First-principles data

[HSE06] bixbyite diindium trioxide (Ia-3), substitutional Zr impurity at the In site neighboring interstitial O (Zr_In–O_i), charge 0, spin 1/2, on the In site with 6 O at a mean 2.19 Å, about C1 symmetry, nucleus: In with 6 O at 2.09 to 2.22 Å, 3.8 Å from the atom with the most spin (remark: this charge is never the stable one; the isotropic part lacks core polarization): smallest-magnitude principal value of the ¹¹⁵In hyperfine tensor = -36.6 MHz, A(¹¹⁵In) principal value (second largest in magnitude) = -45.6 MHz, largest-magnitude principal component of the indium-115 hyperfine interaction = -45.7 MHz
[HSE06] indium monophosphide, P-on-In antisite defect neighboring a substitutional Si impurity at the In site (P_In–Si_In), charge +2, spin 1/2, about Cs symmetry, nucleus: In with 4 P at 2.54 to 2.62 Å, 2.62 Å from the atom with the most spin, mean of 2 alike (remark: the isotropic part lacks core polarization): smallest-magnitude principal value of the ¹¹⁵In hyperfine tensor = -52.7 MHz, A(¹¹⁵In) principal value (second largest in magnitude) = -54.9 MHz, largest-magnitude principal component of the indium-115 hyperfine interaction = -56.6 MHz